DFT results

PET-OMat-S (machine-learned potential) run on TaFeCoSi in No. 216 finished: largest normal-mode wavenumber at the simulation cell's Brillouin-zone center = 316.8 cm⁻¹
DFT-PBEsol run on TeSeO4 in Ima2 finished: largest normal-mode wavenumber at the simulation cell's Brillouin-zone center = 798.1 cm⁻¹
DFT-PBEsol run on GeO₂ in No. 15 finished: largest normal-mode wavenumber at the simulation cell's Brillouin-zone center = 1042 cm⁻¹
r2SCAN+rVV10 run on W₂Te₃Se in No. 8 finished: largest normal-mode wavenumber at the simulation cell's Brillouin-zone center = 267.0 cm⁻¹, ΔH_mix relative to WSe₂ (P63/mmc) and WTe₂ (P63/mmc) = 16.30 meV per atom
DFT-PBEsol run on Ca3GeO in Imma, on the lattice of Ca3SiO finished: largest normal-mode wavenumber at the simulation cell's Brillouin-zone center = 386.2 cm⁻¹
DFT-r2SCAN run on NaAgC₂ in No. 187 finished: largest normal-mode wavenumber at the simulation cell's Brillouin-zone center = 2007 cm⁻¹
GFN1-xTB (tight binding) run on Al₅NAs₄ in No. 44 finished: largest normal-mode wavenumber at the simulation cell's Brillouin-zone center = 513.8 cm⁻¹
PET-OMat-S (machine-learned potential) run on CoCN2 in P63/mmc finished: largest normal-mode wavenumber at the simulation cell's Brillouin-zone center = 1919 cm⁻¹
DFT (LDA) run on Ba₂ZnO₂Br₂ in No. 12 finished: largest normal-mode wavenumber at the simulation cell's Brillouin-zone center = 696.9 cm⁻¹
DFT-r2SCAN run on In₄NSbAs₂ in No. 25 finished: largest normal-mode wavenumber at the simulation cell's Brillouin-zone center = 483.6 cm⁻¹, ΔH_mix relative to In₄NSb₃ (Pmm2) and In₄NAs₃ (Pmm2) = -1.926 meV per atom
PET-OMat-S (machine-learned potential) run on Nb₄Au in No. 69 finished: largest normal-mode wavenumber at the simulation cell's Brillouin-zone center = 227.7 cm⁻¹
DFT-r2SCAN run on ZnSnSb₂ in No. 122 finished: largest normal-mode wavenumber at the simulation cell's Brillouin-zone center = 199.6 cm⁻¹